Calculations on hexagonal TiRhGa [P-62m] with r²SCAN yield an absorption of a small sphere in water (400 to 700 nm) of 11 μm²/μm³ and an absorption of a small sphere in water (700 to 1350 nm) of 3.1 μm²/μm³. Calculations on tetragonal Zr2Be2Al [P4/mbm] with r²SCAN yield a colour CIELAB (L*) of 80, a colour CIELAB (a*) of 1, a colour CIELAB (b*) of 3 and a colour CIELAB (C*) of 3. With r2SCAN+rVV10, we obtain for monoclinic C10H19Cl2N5O2 [P21] an electron effective mass of 15.00 electron masses. Calculations on Ca2Zn(PO4)2·2H2O [P-1] with r2SCAN shifted to the HSE06 gap yield an onset of direct absorption at 1 per μm of 7.77 eV, a computed onset above band gap of 0.92 eV, an onset of direct absorption at 10 per μm of 8.59 eV, a direct absorption at 589 nm of 0.00 per μm and an efficiency of an ideal solar cell 0.5 μm thick by direct absorption of 0.0 %. Calculations on tetragonal SrIn4 [I4/mmm] with r²SCAN yield a wavelength (dip in reflectance) of 740 nm and a reflectance (dip in reflectance) of 58 %. With r²SCAN, we obtain for TiCr2AlC2 [P63/mmc] a mean Bader basin volume (Ti) of 7.6 Å³, a mean Bader basin volume (Cr) of 11.1 Å³, a mean Bader basin volume (Al) of 15.3 Å³ and a mean Bader basin volume (C) of 10.8 Å³. With r2SCAN shifted to the HSE06 gap, we obtain for monoclinic RbKIn2O2 [Cm] a refractive index at long wavelengths of 2.30, an electronic permittivity of 5.28, a refractive index at 589 nm of 2.83, a birefringence at long wavelengths of 0.261, a birefringence at 589 nm of 0.487 and an onset of direct absorption at 1 per μm of 1.81 eV. With r2SCAN+U, we obtain for trigonal MnTiTeO6 [P-31c] an electron density of states mass of 1.5 m_e, an effective density of conduction states at 300 K of 4.5e+19 per cm³, a distance to the next conduction band of its spin of 0.00 eV, a hole mass of 5.4 m_e, a hole density of states mass of 9.5 m_e and an effective density of valence states at 300 K of 7.4e+20 per cm³. With r²SCAN, we obtain for Zr2V3Ni [R-3m] a field gradient Vzz (Zr) of -6.12 ×10²¹ V/m², a field gradient's asymmetry (Zr) of 0.06, a quadrupole coupling size (Zr) of 26.0 MHz, a highest NQR line (Zr) of 7.81 MHz, a field gradient Vzz (V) of -2.46 ×10²¹ V/m² and a field gradient's asymmetry (V) of 0.15. Calculations on orthorhombic Gd2FeCo2 [Immm] with r²SCAN yield a magnetic moment of 2.18 μB per atom. With r²SCAN, we obtain for Sr2Ir2Ge2B [C2/m] an electrons per atom (filled shells, Ir 5d) of 8.1, a band centre from the Fermi level (filled shells, Ir 5d) of -3.50 eV, an electrons per atom (filled shells, Ge 4s) of 1.6, a band centre from the Fermi level (filled shells, Ge 4s) of -8.86 eV, an electrons per atom (filled shells, Ge 4p) of 3.2 and a band centre from the Fermi level (filled shells, Ge 4p) of -3.13 eV. With r²SCAN, we obtain for cubic HfP2O7 (hafnium pyrophosphate) [Pa-3] a gap slope with pressure of 48.5 meV/GPa, a computed gap slope with log volume of -6.92 eV, a computed least direct gap slope with log volume of -6.79 eV and a hydrostatic bulk modulus of 143 GPa. Calculations on rhombohedral NaLaPo2 [R-3m] with r2SCAN+rVV10 yield a computed band gap of 1.54 eV. With r²SCAN, we obtain for orthorhombic LaMgIn2 [Cmcm] an electrons per atom (filled shells, La 5d) of 2.3, a band centre from the Fermi level (filled shells, La 5d) of -1.77 eV, an electrons per atom (filled shells, La 4f) of 0.1, a band centre from the Fermi level (filled shells, La 4f) of -1.22 eV, an electrons per atom (filled shells, In 5s) of 1.2 and a band centre from the Fermi level (filled shells, In 5s) of -5.65 eV. With r2SCAN+rVV10, we obtain for monoclinic Rb3KNp2Te6 [C2/m] a band centre from the valence band top (filled shells, Np 5f) of -1.08 eV, an electrons per atom (filled shells, Te 5s) of 1.7, a band centre from the valence band top (filled shells, Te 5s) of -9.84 eV, an electrons per atom (filled shells, Te 5p) of 4.7 and a band centre from the valence band top (filled shells, Te 5p) of -1.39 eV. Calculations on MgPuCl6 [C2/m] with r2SCAN+rVV10 yield a site moments (Pu) of 3.85 μB. With r2SCAN+rVV10, we obtain for tetragonal ThNI (thorium nitride iodide) [P4/nmm] a bulk over shear modulus of 1.33, a longitudinal sound speed of 3.13 km/s, a transverse sound speed of 1.92 km/s, a mean sound speed of 2.12 km/s, a Debye temperature of 213 K and a minimum lattice thermal conductivity of 0.44 W/(m K). Calculations on CaAu2Sb2 [P21/m] with r2SCAN+rVV10 yield a states at Fermi level with spin-orbit coupling of 0.18 per eV per atom. With r2SCAN+U, we obtain for monoclinic Sr5Ca3Mn6Fe2O24 [Pm] a mean Bader basin volume (Sr) of 14.5 Å³, a mean Bader basin volume (Ca) of 11.3 Å³, a mean Bader basin volume (Mn) of 6.6 Å³, a mean Bader basin volume (Fe) of 6.6 Å³ and a mean Bader basin volume (O) of 11.5 Å³. With r²SCAN, we obtain for tetragonal Cu4AuZn5 [P4/mmm] a unscreened plasma energy of free electrons of 8.62 eV, a least unscreened plasma energy over polarisations of 7.99 eV, a lowest plasmon of 12.97 eV, a plasmonic quality −ε1/ε2 at 633 nm of 5.9, a sunlight absorbed by an opaque piece of 18 % and a daylight through a 10 nm film of 56 %. Calculations on tetragonal Ni12GaGe3 [P4/mmm] with r²SCAN yield a mean Bader basin volume (Ni) of 10.7 Å³, a mean Bader basin volume (Ga) of 10.9 Å³ and a mean Bader basin volume (Ge) of 12.3 Å³. With r²SCAN, we obtain for tetragonal HgZnGeS4 [I-4] an electrons per atom (filled shells, Hg 5d) of 9.9, a band centre from the valence band top (filled shells, Hg 5d) of -6.34 eV, an electrons per atom (filled shells, Zn 3d) of 10, a band centre from the valence band top (filled shells, Zn 3d) of -6.32 eV, an electrons per atom (filled shells, Ge 4s) of 1.2 and a band centre from the valence band top (filled shells, Ge 4s) of -10.32 eV. Calculations on tetragonal TiV2W [P4/mmm] with r²SCAN yield a magnetisation of 0.49 T and a spin polarisation at Fermi level of -24 %. With r2SCAN+rVV10 shifted to the HSE06 gap, we obtain for rhombohedral RbAuCl2 [R-3m] an onset of direct absorption at 1 per μm of 5.57 eV, a computed onset above band gap of 0.58 eV, an onset of direct absorption at 10 per μm of 6.12 eV, a direct absorption at 589 nm of 0.00 per μm and an efficiency of an ideal solar cell 0.5 μm thick by direct absorption of 0.0 %. With r2SCAN+rVV10, we obtain for monoclinic Ba6As2NSe [P21/c] a states at the Fermi level per eV per atom of its element (Ba 5d) of 0.30, a states at the Fermi level per eV per atom of its element (As 4s) of 0.013, a states at the Fermi level per eV per atom of its element (As 4p) of 0.087, a states at the Fermi level per eV per atom of its element (N 2p) of 0.043 and a states at the Fermi level per eV per atom of its element (Se 4p) of 0.043. With r²SCAN, we obtain for cubic Y2Rh6C [Fm-3m] a nearest neighbours (Rh–C) of 2.07 Å and a nearest neighbours (Y–Rh) of 2.88 Å. With HSE06, we obtain for AgMgCr2O8 [C2/m] a sizes of the largest moments within atomic spheres (Ag) of 0.51 μB. Calculations on orthorhombic ordered Hf0.5Ti0.5Cu [Pmmn] with r²SCAN yield a magnetisation of 0.27 T and a spin polarisation at Fermi level of 20 %. With r²SCAN, we obtain for NiPdGe2 [P21/m] a reflectance (450 nm) of 53 %, a reflectance (550 nm) of 55 %, a reflectance (633 nm) of 55 % and a reflectance (650 nm) of 55 %. Calculations on monoclinic Bi2VSe4 [C2/m] with r2SCAN+rVV10 yield an other spins edge below the valence band top of 1.11 eV and an other spins edge above the conduction band bottom of 0.02 eV. Calculations on cubic K6NiBr8 [Fm-3m] with r2SCAN+U+rVV10 yield a formation energy of -1.68 eV per atom. With r²SCAN, we obtain for La3MgCo8 [R3m] a site moments (Mg) of -0.06 μB.